Simulation summary

Calculations on orthorhombic SnGeSi4 (Imm2, #44) with PBE yield a directionally averaged hole effective mass (harmonic mean) of 0.144 m_0, a Hill-averaged shear modulus G_H of 49.53 GPa, a Young's modulus E in the Hill approximation of 120.3 GPa, a Poisson's ratio (Voigt–Reuss–Hill average) of 0.214 and a Vickers hardness predicted by an empirical model of 7.480 GPa.

Calculations on monoclinic ordered Mg0.5Cd0.5Se0.25S0.75 (Cm, #8) with PBEsol yield a directionally averaged hole effective mass (harmonic mean) of 0.579 m_0, a Hill-averaged shear modulus G_H of 16.48 GPa, a Young's modulus E in the Hill approximation of 45.07 GPa, a highest zone-center phonon frequency of the computed cell of 335.1 cm-1, a mixing energy relative to MgCdS2 and MgCdSe2 in the P3m1 structure of 9.901 meV/atom and a Poisson's ratio (Voigt–Reuss–Hill average) of 0.367.

With PBE, we obtain for monoclinic YAl2Sc4N7 (C2/m, #12) a directionally averaged hole effective mass (harmonic mean) of 0.393 m_0 and a mixing energy relative to Y3Sc4N7 and Al3Sc4N7 in the C2/m structure of 70.72 meV/atom.

Calculations on rhombohedral ordered Mg0.4Cd0.4Hg0.2S (R3m, #160) with PBE+D3 yield a directionally averaged hole effective mass (harmonic mean) of 0.396 m_0.

With PBE, we obtain for Ge2PBr (Pmn21) a directionally averaged hole effective mass (harmonic mean) of 0.424 m_0.

With GLLB-SC, we obtain for orthorhombic ordered Ba0.5Sr0.5SiN2 (Cmc2_1, #36) a directionally averaged hole effective mass (harmonic mean) of 1.078 m_0.

Calculations on rhombohedral InAlO3 (R32, #155) with PBE (remark: doubtful) yield a directionally averaged hole effective mass (harmonic mean) of 1.849 m_0.

Calculations on cubic ordered Ba0.5Sr0.5Hf0.5Ti0.5O3 (F-43m, #216) with PBE (remark: doubtful) yield a directionally averaged hole effective mass (harmonic mean) of 1.227 m_0.

With rev-vdW-DF2, we obtain for monoclinic ZrPtS2Se2 (Pm, #6) a directionally averaged hole effective mass (harmonic mean) of 0.723 m_0.

With PBE+D3(BJ), we obtain for a sheet of InGaS2 (R3m) (3 layers) a directionally averaged hole effective mass (harmonic mean) of 3.104 m_0.

Calculations on orthorhombic SnCa2ZnHf4O12 (Immm, #71) with PBE yield a directionally averaged hole effective mass (harmonic mean) of 5.438 m_0.

With PBE, we obtain for K8ZnHgP2As2 (Pm) (remark: doubtful) a directionally averaged hole effective mass (harmonic mean) of 2.131 m_0.

With rev-vdW-DF2, we obtain for a sheet of NiTiCl6 (R3) (2 layers) (remark: doubtful) a directionally averaged hole effective mass (harmonic mean) of 4.243 m_0.

With LDA, we obtain for trigonal YGaIn4N6 (P-3m1, #164) (remark: doubtful) a directionally averaged hole effective mass (harmonic mean) of 1.333 m_0.

Calculations on a sheet of trigonal WSSe (P-3m1, #164) (N = 3 layers) with PBEsol yield a directionally averaged hole effective mass (harmonic mean) of 0.652 m_0.

Calculations on orthorhombic ordered Hf0.25Zr0.75O2 (C222, #21) with PBEsol (remark: doubtful) yield a directionally averaged hole effective mass (harmonic mean) of 1.155 m_0.

With PBE, we obtain for orthorhombic Ti2N2S (Cmc2_1, #36) (remark: doubtful) a directionally averaged hole effective mass (harmonic mean) of 1.430 m_0.

Calculations on SrCd3F8 (Pm-3m) with PBEsol (remark: doubtful) yield a directionally averaged hole effective mass (harmonic mean) of 2.438 m_0.

With r2SCAN+D3(BJ), we obtain for monoclinic Bi2Sb4Te9 (Cm, #8) a directionally averaged hole effective mass (harmonic mean) of 0.116 m_0.

With PBEsol, we obtain for AlScO3 (C2/m) (remark: doubtful) a directionally averaged hole effective mass (harmonic mean) of 2.232 m_0.

Calculations on monoclinic Ge2Bi2Te5 (Cm, #8) with PBEsol (remark: doubtful: the gap is so narrow that the bands may be inverted) yield a directionally averaged hole effective mass (harmonic mean) of 0.190 m_0.

Calculations on monoclinic ordered In0.6Al0.2Ga0.2N (Cm, #8) with r²SCAN (remark: doubtful) yield a directionally averaged hole effective mass (harmonic mean) of 0.273 m_0.

Calculations on triclinic ordered Sn0.25Ge0.25Si0.5O2 (P1, #1) with r²SCAN (remark: doubtful) yield a directionally averaged hole effective mass (harmonic mean) of 2.088 m_0.

With PBEsol, we obtain for triclinic ordered Al2.5Ga1.5CO4 (P1, #1) (remark: doubtful) a directionally averaged hole effective mass (harmonic mean) of 4.118 m_0.

Calculations on rhombohedral ordered Mg0.5Zn0.5Sn0.5Si0.5O3 (R3, #146) with RPBE yield a directionally averaged hole effective mass (harmonic mean) of 3.175 m_0.

Calculations on a sheet of SnPS3 (R-3) (2 layers) with LDA yield a directionally averaged hole effective mass (harmonic mean) of 0.486 m_0.

With rev-vdW-DF2, we obtain for a sheet of SnHfO3 (R-3) (2 layers) a directionally averaged hole effective mass (harmonic mean) of 0.815 m_0.

With LDA, we obtain for Si5C7 (P1) a directionally averaged hole effective mass (harmonic mean) of 0.362 m_0 and a ΔE_mix vs. P43212 Si and P43212 C of 136 meV/atom.

With mBJ, we obtain for KSbO3 (R-3) (remark: doubtful) a directionally averaged hole effective mass (harmonic mean) of 5.359 m_0.

With r²SCAN, we obtain for rhombohedral LiAgTa2O6 (R32, #155) a directionally averaged hole effective mass (harmonic mean) of 1.920 m_0, a Hill-averaged shear modulus G_H of 80.86 GPa, a Young's modulus E in the Hill approximation of 208.4 GPa, a highest zone-center phonon frequency of the computed cell of 917.1 cm-1, a Poisson's ratio (Voigt–Reuss–Hill average) of 0.289 and a longitudinal acoustic velocity (polycrystalline average) of 5.732 km/s.

With r²SCAN, we obtain for trigonal LaGaTe3 (P3m1, #156) (remark: doubtful) a directionally averaged hole effective mass (harmonic mean) of 0.582 m_0.

With r²SCAN, we obtain for GaAl2PSbAs (P1) (remark: doubtful) a directionally averaged hole effective mass (harmonic mean) of 0.243 m_0.